{"formula": "orthorhombic LiBa2Sr2B3N6", "sg": "Fmmm", "xc": "HSE12s", "remark": "doubtful: it includes the strain energy of another functional's geometry", "energy of mixing from LiSr4B3N6 and LiBa4B3N6 in the Im-3m structure [meV/atom]": -0.406}